DFT results

HSE03 run on Sr2Ag (space group C2/m, monoclinic) finished: electronic DOS in a window of about ±0.4 eV centered on the Fermi energy = 0.727 states/eV per atom
PET-MAD-S 1.6 (machine-learned potential) run on CuAg3Pb2Te6 (space group P1, triclinic) finished: bulk modulus B0 = 40 GPa
PET-OMat-S (machine-learned potential) run on NbV2Ga2 (space group C2/m, monoclinic) (remark: without LO-TO splitting) finished: top zone-centre optical mode = 271 cm⁻¹
DFT (PBEsol) run on Rh2ZnSn4 (space group R-3m) finished: bulk modulus B0 = 95 GPa
HSE06+D3(BJ) run on V2SnPt2Se10 (space group Cm), sheet, 2 layers finished: max. atomic spin moment ms = 1.603 Bohr magnetons
M06-SX run on TaVAl6 (space group P4/mmm, tetragonal) finished: electronic DOS in a window of about ±0.4 eV centered on the Fermi energy = 0.089 states/eV per atom
r2SCAN+D3(BJ) run on BaV2F12 (space group P1, triclinic) finished: atomic volume = 14.2 A^3/atom
hybrid DFT (HSE06) run on Tl3WO3F3 (space group R3, rhombohedral) (remark: doubtful: it relaxed to a cell whose proportions differ from the given one's by over 8%) finished: median optical transition energy = 8.063 eV